First-principles data

ordered Al0.75In0.25N in Pm-3m was studied in rVV10 (remark: doubtful: it includes the strain energy of another functional's geometry), where its E_mix (ref. AlN and InN, both Fm-3m) equals 263.0 meV atom⁻¹.
The point defect Se_Sn (q = 0) in SnGeSSe in R3m (supercell size: 28 atoms, reference: pure elements) was studied in PBEsol, where its energy of formation equals 1.6 eV.